Computed values

* Ca₄PBiO in I4mm, No. 107: DD-r2SCANH calculated energy gap 2.0 eV
* AgCuPS4 in I-4, -4.5% biaxial strain in the (001) plane: DFT (LDA) calculated energy gap 0.0 eV
* YSc₂C₂ in P3̄m1, No. 164: DFT-PBEsol calculated energy gap 0.0 eV
* Zr2TaNb5Se12 in P1: DD-RSH-CAM calculated energy gap 0.9 eV
* CsRb3TeHI in Imm2, +4.5% shear strain between [100] and [010]: PBEsol+D3 calculated energy gap 2.2 eV
* BaSr₂SiO₅ in Fmmm, No. 69: DFT-PBEsol calculated energy gap 3.3 eV
* LaRu₂Ge₂ in I4/mmm, No. 139, in the unit cell of LaCo₂Ge₂: DFT-PBEsol calculated energy gap 0.0 eV
* LuCuCd in P6₃/mmc, No. 194: DFT-HSE06 calculated energy gap 0.0 eV
* AgAlSnSe₄ in I4̄, No. 82: DD-RSH-CAM calculated energy gap 2.4 eV; vs experiment: AgAlSnSe4 (tetragonal): band gap = 1.85 eV
* NbPt3S6Se2 in P3m1: r2SCAN+D3(BJ) calculated energy gap 0.0 eV
* GaIn₃N₄ in Pmn2₁, No. 31: DFT-HSE06 calculated energy gap 1.1 eV
* ScInCaSe₃ in Cmcm, No. 63: DFT-HSE06 calculated energy gap 1.8 eV
* RbYSTe in R3m, No. 160: vdW-DF-cx calculated energy gap 1.2 eV
* Ta₂MoLi in P4/mmm, No. 123: SG4 calculated energy gap 0.0 eV
* Na₂CaGeCl₆ in R3, No. 146, (0001) plane strained biaxially by -2.25%, remaining dimensions unchanged: DFT-HSE06 calculated energy gap 5.1 eV
* In₄BAs₅ in R3m, No. 160: DFT-PBEsol calculated energy gap 0.0 eV
* Ba₂Mg₃CdGe₄ in C222, No. 21: HISS calculated energy gap 0.0 eV
* CaIn₂PbI₃Br₃ in P1, No. 1: DD-r2SCANH calculated energy gap 4.2 eV
* O3-LiCoO₂, +3.6% uniaxial deformation along [11̄00]: SCAN0 calculated energy gap 5.6 eV
* Nb₃Mo₃AgAl in R3, No. 146: DFT-r2SCAN calculated energy gap 0.0 eV
* FePd2Pt in P4/mmm: HSE12 calculated energy gap 0.0 eV
* CdZn₃S₂Se₂ in Pm, No. 6: rSCAN calculated energy gap 1.8 eV
* Cu2In2Sn in P-3m1: rSCAN calculated energy gap 0.0 eV
* LiCaRuGa₃ in R3m, No. 160, +0.75% isotropic strain within the (0001) plane: DFT-HSE06 calculated energy gap 0.0 eV